Simulation summary

## K2YNb5O15 [#65]
r²SCAN results
volume: 13 Å³ per atom

## Ti(PO4)F [#15], at 600 K
r²SCAN results
cubic forces at classical thermal displacements percent of harmonic: 19
four phonon percent of heat carrying phonons scattering: 21
tunnelling percent of conductivity: 22